DFT results

## orthorhombic LaTiO3 (space group Pnma), no spin
GGA-PBE results
formation energy: -3.20 eV/atom

## Ag1 F8 Ru1 (space group No. 5)
GGA-PBE results
formation energy: -1.40 eV/atom